Simulation summary

| Formula | Space group | Case | Functional | Remark | Result |
|---|---|---|---|---|---|
| InAl3P2As2 | P-4m2, No. 115 | neutral Al vacancy (VAl) (next to 4 P), 32-atom cell | DFT-HSE06 | doubtful: the moment doesn't fit the electron count, so bands are partly filled on this k-mesh | calculated maximum bandgap in the neighbourhood of the Fermi energy 1.497 eV; calculated highest occupied to lowest unoccupied eigenvalue gap 0.000 eV; net spin magnetisation per cell 0.500 μ_B; maximum spin magnetic moment on a single atom 0.097 μ_B |
| RbKAgP | Amm2, No. 38 | Na replacing Rb (NaRb), 1 in 8 | DFT-HSE06 | - | calculated maximum bandgap in the neighbourhood of the Fermi energy 1.762 eV; calculated highest occupied to lowest unoccupied eigenvalue gap 1.762 eV |
| La2HfO5 | C2/c, No. 15 | - | DFT (LDA) | - | calculated maximum bandgap in the neighbourhood of the Fermi energy 3.219 eV; calculated highest occupied to lowest unoccupied eigenvalue gap 3.219 eV |
| Mg2PdO4 | Cmmm | - | DFT-HSE06 | - | calculated maximum bandgap in the neighbourhood of the Fermi energy 3.540 eV; calculated highest occupied to lowest unoccupied eigenvalue gap 3.540 eV |